Simulation summary

crystal	case	method	remark	piezoelectric charge constant d33 [pm/V]	piezoelectric charge constant d31 [pm/V]	piezoelectric charge constant d32 [pm/V]	piezoelectric charge constant d15 [pm/V]	piezoelectric charge constant d24 [pm/V]
polar Pca2₁ ZrO2 with cation-site fractions of 6.25% Sr and 6.25% W	0 GPa, Zr28Sr2W2O64 quasirandom supercell, single configuration, single domain, 1-axis on the long axis, 3-axis on the polarization vector as defined from cubic fluorite	DFT-HSE06	not checked against measurements; uncertain, as one strain is very soft	-2.4	-10.7	-2.8	-8.2	9.3